Computed values

Within the study of doping limits (r2SCAN, against HSE06's band edges), pyrochlore Lu2Ti2O7 [Fd-3m] is found to have a p-type doping limit above the VBM of 1.60 eV.